Computed values

transition-state theory on ωB97M-V//r2SCAN+rVV10 run on amorphous SiO2 with 4.1 OH per nm², reaction O-H* + Ti(NMe2)4 → O-Ti(NMe2)3* + HNMe2 (Ti(NMe2)4 = tetrakis(dimethylamido)titanium) at a full inhibitor layer of acetic acid (bound by AcOH + OH* → C2H3O2* + H2O; 3.4 per nm²), less one molecule per cell,, 1.45 nm² cell, gas at 10 Pa (remark: not checked against measurements; from a constrained structure, not a true saddle; one patch of a glass that a learned potential made; the separated products may be too high; the slab has a lower form; with estimated vibrations) finished: log10 of net reaction events per site per second at 150 °C, disregarding competing reactions = 1.6, log10 of net reaction events per site per second at 250 °C, disregarding competing reactions = 0.3, log10 of net reaction events per site per second at 350 °C, disregarding competing reactions = -0.6